When monoclinic C1 Ge1 Se4 (space group Cc) is calculated with MACE-MPA-0 (machine-learned potential), the bulk modulus is 13 GPa.
When orthorhombic Ge2 N2 O1 (space group Cmc2₁) is calculated with MACE-MPA-0 (machine-learned potential), the bulk modulus is 81 GPa.
When 1T-niobium(IV) telluride (space group P-3m1) is calculated with rev-vdW-DF2, the bulk modulus is 37 GPa.
We ran MACE-MPA-0 (machine-learned potential) on tetragonal Ba2 O6 Sb1 Ta1 (space group P4/mmm) and found that its bulk modulus is 111 GPa.
We ran PBEsol+U on BaCaHf2O6 (space group Fm-3m) and found that its bulk modulus is 171 GPa.
We ran LDA on CdAl2 (space group P-3m1) and found that its bulk modulus is 77 GPa.
We ran PBEsol on tetragonal In1 N3 Sc2 (space group I4/mmm) and found that its bulk modulus is 199 GPa.
We ran MACE-MPA-0 (machine-learned potential) on Zn2SnGeO6 (space group R3) and found that its bulk modulus is 148 GPa.
We ran revPBE on alpha-AuTi₃ and found that its bulk modulus is 125 GPa.
When SiGe (space group R-3m) is calculated with GFN1-xTB (tight binding), the bulk modulus is 78 GPa.
We ran MACE-MPA-0 (machine-learned potential) on Mn2Fe3PtNi4 (space group P4mm) and found that its bulk modulus is 145 GPa.
When Mg2CdZnO4 (space group C2) is calculated with MACE-MPA-0 (machine-learned potential), the bulk modulus is 143 GPa.
We ran PBE+D3(BJ) on trigonal ordered BiTe₀.₅Se₀.₅ (space group P3m1) and found that its bulk modulus is 41 GPa.
When tetragonal Cl4 La3 O4 Pr1 (space group I4mm) is calculated with MACE-MPA-0 (machine-learned potential), the bulk modulus is 70 GPa.
We ran PET-MAD-S 1.6 (machine-learned potential) on rhombohedral C4 Nb1 Ta2 W1 (space group R3m) and found that its bulk modulus is 280 GPa.
When tetragonal ordered Mg₀.₇₅Zn₀.₂₅O (space group P4/mmm) is calculated with LDA, the bulk modulus is 171 GPa.
We ran revTPSS on cubic lead hafnium oxide (space group Pm-3m) and found that its bulk modulus is 179 GPa. When PbHfO3 (orthorhombic perovskite, Pbam) is measured, the bulk modulus is 142 GPa.
When monoclinic Ag2 As1 Bi1 S4 (space group C2/m) is calculated with PET-OMat-S+D3(BJ) (machine-learned potential), the bulk modulus is 73 GPa.
We ran PBEsol on tetragonal Al1 N3 Sc2 (space group P4/mmm) and found that its bulk modulus is 219 GPa.
When TiVSi4 (space group F222) is calculated with PET-OMat-S (machine-learned potential), the bulk modulus is 157 GPa.
We ran PET-OMAD-S (machine-learned potential) on orthorhombic ordered Hf₁.₅Zr₀.₅N (space group Amm2) and found that its bulk modulus is 182 GPa.
We ran PBEsol on orthorhombic Au3 Sb1 (space group Pmm2) and found that its bulk modulus is 117 GPa.
We ran MACE-MPA-0 (machine-learned potential) on rhombohedral ordered Ge₁.₅Si₁.₅N₄ (space group R3) and found that its bulk modulus is 215 GPa.
When fcc platinum is calculated with r²SCAN, the bulk modulus is 274 GPa. In the lab, it shows a bulk modulus of 278.3 GPa (300 K).
When monoclinic Al2 As5 Ga4 Sb1 (space group Pm) is calculated with PET-MAD-S 1.6 (machine-learned potential), the bulk modulus is 61 GPa.
We ran PBE on cubic molybdenum (space group Im-3m) and found that its bulk modulus is 260 GPa. In experiments on Mo (Im-3m), the bulk modulus is 273 GPa (bcc).
When monoclinic C1 Si6 Sn5 (space group Cm) is calculated with PET-OMat-S (machine-learned potential), the bulk modulus is 38 GPa.
We ran rVV10 on 2H-NbSe2 (space group P63/mmc) and found that its bulk modulus is 46 GPa. As measured, it has a bulk modulus of 41 GPa.
When tetragonal lithium hexafluoromanganate(IV) (space group P4₂/mnm) is calculated with PBE, the bulk modulus is 49 GPa.
When Ag4CuNiSn2 (space group P-4m2) is calculated with PET-OMat-S (machine-learned potential), the bulk modulus is 86 GPa.
When layered hexagonal AlN (space group P63/mmc) is calculated with PBEsol, the bulk modulus is 214 GPa. Experiment gives AlN (wurtzite, P63mc) a bulk modulus of 220 GPa.
When hexagonal Ga1 In1 Se3 (space group P6₃/mmc) is calculated with PBE, the bulk modulus is 54 GPa.